{"compound": "hydroxylated (101) surface of α-cristobalite SiO2, 4.9 OH nm⁻², all single silanols", "system": "reaction O-H* + Fe(acac)3 → O-Fe(acac)2* + Hacac (first ligand exchange), cell cross-section 1.63 nm² parallel to the surface", "method": "ωB97M-V//r2SCAN+rVV10", "remark": "r2SCAN+rVV10 missed its lab check on barriers; a higher saddle may lie on the way; no saddle was found", "surface reaction barrier from the adsorbed reactant, E_act [eV]": 0.92, "energetic span of the reaction path, desorption included (largest rise from any state to a later one) [eV]": 0.92}